{"formula": "diffusion of Ti through the fcc Cu lattice", "xc": "PBEsol", "remark": "the same calculation in r2SCAN missed its lab check", "migration barrier of the Ti_Cu–V_Cu complex [eV]": 0.74}